DFT results

- tetragonal Mn2CrO6 (space group P42/mnm, tetragonal): r2SCAN+U shear modulus μ 125 GPa, Young's modulus of elasticity 321 GPa
- triclinic BiW2O7 (space group P-1, triclinic): r2SCAN+U shear modulus μ 61 GPa, Young's modulus of elasticity 147 GPa
- Mn2ZnAs2 (space group P42/nmc): r2SCAN shear modulus μ 32 GPa, Young's modulus of elasticity 83 GPa
- tetragonal KLiMn5Cu2As5 (space group P4/nmm, tetragonal): r2SCAN shear modulus μ 23 GPa, Young's modulus of elasticity 59 GPa